First-principles data

compound & system & method & remark & result \\
\hline
amorphous Si$_{3}$N$_{4}$ with 4.3×10¹⁴ cm⁻² NH$_{2}$ and 4.3×10¹⁴ cm⁻² NH & full inhibitor layer of butanethiol (bound by BuSH + NH2* → C4H9S* + NH3), 1.16 nm² surface unit cell, packing density 2.6 molecules/nm² & r2SCAN+rVV10 & one patch of a glass that a learned potential made; the slab has a lower form; this layer may not form & absolute energy of the slab's highest occupied level (vs. vacuum) -5.03 eV; E$_{LUMO}$ of the slab relative to E$_{vac}$ -0.93 eV \\
atomic Si adsorbed on Si-terminated Mo3Si(110) & - & rev-vdW-DF2 & - & shortest bond from adsorbate Si to surface Si 2.37 Å; shortest Si–Mo bond length between adsorbate and surface 2.51 Å \\